Formula & Space group & Method & Density of states within about 0.2 eV of the Fermi level [states/eV per atom] & Mean Fermi velocity [10⁵ m/s] \\
\hline
Zr3Ga & Pm-3m & MVS & 0.710 & 3.543 \\